Computed values

rock salt lanthanum monotelluride (space group Fm-3m), (001)-oriented surface, film thickness 13.0 Å by GGA-PBE -> E_surf 0.36 J/m^2